Simulation summary

compound  case  functional  remark  charge state of lowest formation energy over the whole Si band gap [e]
an O vacancy with added N near the interface of Si4O5N2 on Si(001)  0.3 Å into the amorphous Si4O5N2 from interface 1  TASK  one site in one model; shallow levels aren't counted  -1
P-substituted Si dangling-bond site (two Si and one O back-bonds) near the HfSiO₄/Si(001) interface  top interface HfSiO₄/Si(001), no. 1, 0.7 Å on the Si side  r²SCAN  one site in one model; shallow levels aren't counted  0.00